Computed values

BaSr3Zn2 (P4mm), (110) surface, 8.3 Å film by GGA-PBEsol => work function 2.73 eV
PdAu2Sn6, (100) film, about 10 Å thick (on the ordered crystal's own axes), with Pb for the outermost Sn by r²SCAN => work function 4.18 eV
Ca2Pd6Sb (C2/m), (100) surface, 9.5 Å film by GGA-PBEsol => work function 3.90 eV
In3Zr5, film with its surfaces parallel to the (110) planes, t_film ≈ 8 Å, surface ∥ parent {101}_tet, Al replacing the outermost In by HSE12 => work function 4.08 eV
Nb3Ag2 (I4/mmm), (110) surface, 4.7 Å film by WC => work function 4.26 eV
ordered Ge0.5Si0.5C(100) (Ama2, orthorhombic), d_slab = 10.6 Å by rMS-RPBEl => work function 4.76 eV
ZrPdIn2 (Cmcm), (010) surface, 10.4 Å film by HSE => work function 3.87 eV
IrB (Pnma), (100) surface, 11.5 Å film by LDA => work function 4.93 eV